Computed values

HSE06 hybrid DFT run on Ba2B3S6Br (#174) (remark: without LO-TO splitting) finished: maximum zone-center phonon frequency (no LO-TO splitting) = 961 1/cm
r2SCAN meta-GGA run on Sr3TeO6 (R-3) (remark: without LO-TO splitting) finished: maximum zone-center phonon frequency (no LO-TO splitting) = 721 1/cm